DFT results

Formula & Symmetry & System & Theory & Calculated band gap [eV] & observed \\
\hline
monoclinic Ag2 C2 N2 O1 S1 & #6 & - & r²SCAN+D3(BJ) & 2.27 & - \\
tetragonal N1 S2 & #102 & - & PBEsol+D3 & 1.46 & - \\
ZnGeN2 & R3m & - & HSE & 0.51 & ZnGeN2 (Pna21): band gap = 3.2 eV \\
trigonal S2 Se4 W1 Zr2 & #156 & - & r²SCAN+rVV10 & 0.00 & - \\
Ni2GeS4 & Fd-3m & +3% biaxial strain in the (001) plane, other dimensions held & HSE & 0.00 & - \\
trigonal O12 Pb1 Sn1 W2 Zn2 & #147 & - & HSE & 2.79 & - \\
tetragonal Te2 Zr1 & #122 & - & HLE16 & 1.09 & - \\
Sn4Zn4S7Se & P3m1 & - & r²SCAN+rVV10 & 0.00 & - \\